Calculated properties

Crystal	Space group	System	Theory	Remark	Result
Ta7Mo2Ga3(113) slab	P42/mmc	-	r2SCAN	-	surface energy 2.3 J/m²
NdNiGe2	Cmcm	-	r2SCAN	4f moments left out	net magnetic moment 0.0 μB per atom
CaCdSi2As4	I-4	-	r²SCAN+rVV10	-	density 4.37 g/cm³; energy above competing phases 102 meV/atom; cohesive energy 3.56 eV/atom
Ba3BN3	P212121	temperature: 900, bands: hse06, carriers: electrons, doping: 19	phonons at Γ and the response to a field (r²SCAN)	-	static permittivity, as AMSET was given it 29.5; polar phonon's effective energy 37 meV